{"formula": "monoclinic Br2 Ca1 N2 Sr3", "sg": "Pm, #6", "xc": "DFT-PBEsol", "remark": "doubtful", "harmonic average of the effective mass of holes over crystal directions [mₑ]": 2.227}
{"formula": "orthorhombic Ba1 Cd1 F4", "sg": "Cmcm, #63", "xc": "r²SCAN+D3(BJ)", "remark": "doubtful", "harmonic average of the effective mass of holes over crystal directions [mₑ]": 2.444}
{"formula": "trigonal Ag3 K1 Se2", "sg": "P-3m1, #164", "xc": "LDA (VWN)", "harmonic average of the effective mass of holes over crystal directions [mₑ]": 0.519}
{"formula": "Mg3BeSeTe3", "sg": "Pmm2", "xc": "mBJ", "remark": "doubtful", "harmonic average of the effective mass of holes over crystal directions [mₑ]": 0.612}
{"formula": "orthorhombic Pb2 S1 Se1 Sn1 Te1", "sg": "Imm2, #44", "xc": "HLE17", "harmonic average of the effective mass of holes over crystal directions [mₑ]": 0.195}
{"formula": "triclinic Rb1 Se3 Si1 Tl1", "sg": "P1, #1", "xc": "DFT-PBEsol", "harmonic average of the effective mass of holes over crystal directions [mₑ]": 1.239, "Hill shear modulus [GPa]": 6.33, "E_VRH [GPa]": 16.37, "highest Γ-point phonon frequency of the simulation cell [cm^-1]": 452.5, "enthalpy of mixing ΔH_mix from the P-1 end members Tl₂SiSe₃ and Rb₂SiSe₃ [meV atom⁻¹]": -2.269, "VRH Poisson's ratio": 0.293}
{"formula": "RbAgNa2SeS", "sg": "Imm2", "xc": "DFT-r2SCAN", "harmonic average of the effective mass of holes over crystal directions [mₑ]": 0.645}
{"formula": "trigonal Hf1 S3 Se3 Sn2", "sg": "P3m1, #156", "xc": "EV93", "harmonic average of the effective mass of holes over crystal directions [mₑ]": 0.377}
{"formula": "monoclinic Al1 In1 Mg1 S2 Se2", "sg": "C2, #5", "xc": "r²SCAN+D4", "harmonic average of the effective mass of holes over crystal directions [mₑ]": 1.113, "highest Γ-point phonon frequency of the simulation cell [cm^-1]": 445.6, "enthalpy of mixing ΔH_mix from the I-4 end members MgInAlSe₄ and MgInAlS₄ [meV atom⁻¹]": 2.403}
{"formula": "trigonal Al1 As2 Y1", "sg": "P3m1, #156", "xc": "rSCAN", "harmonic average of the effective mass of holes over crystal directions [mₑ]": 1.250}
{"formula": "tetragonal Ag1 Mg1 Rb1 Te2", "sg": "I-4m2, #119", "xc": "DFT-PBEsol", "remark": "doubtful", "harmonic average of the effective mass of holes over crystal directions [mₑ]": 0.877}
{"formula": "rhombohedral Mg2 O6 Si1 Sn1", "sg": "R3, #146", "xc": "mBJ", "remark": "doubtful", "harmonic average of the effective mass of holes over crystal directions [mₑ]": 2.610}
{"formula": "tetragonal F5 Rb4 Tl1", "sg": "I4, #79", "xc": "r²SCAN+D4", "harmonic average of the effective mass of holes over crystal directions [mₑ]": 1.666}
{"formula": "monoclinic La1 Na1 Se4 Sr2", "sg": "P2/m, #10", "xc": "DFT-r2SCAN", "harmonic average of the effective mass of holes over crystal directions [mₑ]": 0.714}
{"formula": "orthorhombic Br2 Cl2 Cs2 I2 S1", "sg": "Fmmm, #69", "xc": "DFT-PBEsol", "remark": "doubtful", "harmonic average of the effective mass of holes over crystal directions [mₑ]": 0.194}
{"formula": "trigonal F6 Ni1 Rb1 Sb1", "sg": "P3, #143", "xc": "DFT-PBEsol", "remark": "doubtful", "harmonic average of the effective mass of holes over crystal directions [mₑ]": 7.187}